DFT results

At the r2SCAN meta-GGA level, LiCa2NiN2 (No. 136) shows a net magnetic moment μ of 0.17 Bohr magnetons per atom. At the r2SCAN meta-GGA level, Sc6AsSe5 (No. 12) shows a density ρ of 5.00 g/cc, an E_compound − E_competing phases of 13 meV atom⁻¹, a cohesive energy per atom of 5.11 eV per atom and a DOS at EF of 0.49 per eV per atom. At the r2SCAN+rVV10 level, PtTe5 (No. 164) shows a net magnetic moment μ of 0.00 Bohr magnetons per atom. According to Boltzmann equation in r2SCAN, GaAlS3 (No. 9) (temperature: 300) has an isotropic average of the lattice thermal conductivity tensor at 300 K (Boltzmann transport, r2SCAN meta-GGA) of 9.21 W/(m·K), a r2SCAN phonon thermal conductivity κph in the direction of poorest heat conduction at 300 K of 7.30 W/(m·K), an anisotropy factor κ_lat(max)/κ_lat(min) at T = 300 K from the BTE with the r2SCAN meta-GGA of 1.73, an average frequency-normalised phonon linewidth at 300 K (Boltzmann transport, r2SCAN) of 0.94 % and a Wigner coherence term as a fraction of the total lattice thermal conductivity at 300 K (r2SCAN, Boltzmann transport) of 1.00 %.